At the r²SCAN+rVV10, averaged at 300 K level, BaH2 [Pnma] shows an average effective mass of holes of 1.45 m₀.
At the r²SCAN, averaged at 300 K level, lithium silver oxide (LiAg3O2) [No. 72] shows an average effective mass of holes of 0.71 m₀.
At the r²SCAN+rVV10, averaged at 300 K level, tin oxide (Sn3O4) [No. 14] shows an average effective mass of holes of 1.59 m₀.
At the r²SCAN+rVV10, averaged at 300 K level, thallium yttrium selenide (TlYSe2) [No. 194] shows an average effective mass of holes of 0.30 m₀.
At the r²SCAN, averaged at 300 K level, HfS2 [R-3m] shows an average effective mass of holes of 0.54 m₀.
According to a calculation of effective masses (r²SCAN on HSE06+D3's structure, without spin-orbit coupling), GaSiSe3 [No. 148] has an average effective mass of holes of 0.72 m₀, a m*_DOS,e of 0.95 m₀, a minimum directional electron effective mass of 0.32 m₀, an electron effective mass in the heaviest direction of 0.93 m₀, an energy separation to the next conduction band at the CBM of 0.62 eV and a DOS effective mass md* for holes of 1.63 m₀.
At the r²SCAN, averaged at 300 K level, CaCdGe2N4 [I-4] shows an average effective mass of holes of 2.08 m₀.
At the r²SCAN, averaged at 300 K level, lithium manganese antimonide (LiMnSb) [No. 166] shows an average effective mass of holes of 0.53 m₀.
At the a calculation of effective masses (r²SCAN on HSE06's structure, without spin-orbit coupling) level, strontium gallium tin oxide (SrGa2SnO6) [No. 12] shows an average effective mass of holes of 4.61 m₀, a m*_DOS,e of 0.37 m₀, a minimum directional electron effective mass of 0.33 m₀, an electron effective mass in the heaviest direction of 0.46 m₀, an energy separation to the next conduction band at the CBM of 3.40 eV and a DOS effective mass md* for holes of 13.44 m₀.
At the a calculation of effective masses (r²SCAN on HSE06+D3's structure, without spin-orbit coupling) level, CuScTe2 [P3m1] shows an average effective mass of holes of 0.32 m₀, a m*_DOS,e of 1.75 m₀, a minimum directional electron effective mass of 0.57 m₀, an electron effective mass in the heaviest direction of 0.67 m₀, an energy separation to the next conduction band at the CBM of 1.35 eV and a DOS effective mass md* for holes of 0.70 m₀.
At the a calculation of effective masses (r²SCAN on HSE06's structure, without spin-orbit coupling) level, Ag4SeS [P21/m] shows an average effective mass of holes of 0.62 m₀, a m*_DOS,e of 0.60 m₀, a minimum directional electron effective mass of 0.34 m₀, an electron effective mass in the heaviest direction of 0.58 m₀, an energy separation to the next conduction band at the CBM of 0.59 eV and a DOS effective mass md* for holes of 0.79 m₀.
According to a calculation of effective masses (r²SCAN on HSE06's structure, without spin-orbit coupling), YSbO4 [No. 13] has an average effective mass of holes of 3.36 m₀, a m*_DOS,e of 0.49 m₀, a minimum directional electron effective mass of 0.45 m₀, an electron effective mass in the heaviest direction of 0.60 m₀, an energy separation to the next conduction band at the CBM of 2.10 eV and a DOS effective mass md* for holes of 6.53 m₀.
According to r²SCAN+rVV10, averaged at 300 K, cesium tin iodide (CsSn2I5) [No. 140] has an average effective mass of holes of 1.60 m₀.
According to r²SCAN, averaged at 300 K, SrCa(TeO3)2 [No. 11] has an average effective mass of holes of 1.58 m₀.
According to r²SCAN+rVV10, averaged at 300 K, thallium barium selenide (Tl2BaSe2) [No. 166] has an average effective mass of holes of 0.40 m₀.
According to r²SCAN+rVV10, averaged at 300 K, RbFeSeS [No. 71] has an average effective mass of holes of 0.90 m₀.